DFT results

1. C-doped (21$\bar{3}$1) twin boundary in hcp Ru, 1.07 solute atoms per nm²: RPBE (remark: the same calculation in r2SCAN missed its lab check) segregation energy from its most stable site in bulk Ru (negative if bound) (most stable site) -1.27 eV